Calculated properties

formula	space group	method	volume [A^3/atom]
HfTiN2	P4/mmm, No. 123	r2SCAN+rVV10	10.6
Ti12ON2	P312, No. 149	r2SCAN meta-GGA	14.5